Simulation summary

Task: estimate the r2SCAN+rVV10 result for Pt16O31 [Pm] (no spin).
Answer: volume per atom 10.8 Å³/atom

Q: What does r2SCAN give for Cr5Si [Cmmm]?
A: The volume per atom is 12.3 Å³/atom.